## w-AlN, Zn–vacancy defect pair (Zn_Al–V_N), charge +1, spin 1/2, about Cs symmetry, nucleus: N with 4 Al at 1.84 to 1.92 Å, 1.84 Å from the atom with the most spin, mean of 2 alike
HSE06 results
¹⁴N A-tensor eigenvalue of smallest magnitude: 3.80 MHz
¹⁴N A-tensor eigenvalue of intermediate magnitude: 3.83 MHz
A(¹⁴N) principal value (largest in magnitude): 7.63 MHz
core-polarization contribution to the ¹⁴N isotropic hyperfine coupling constant: -1.08 MHz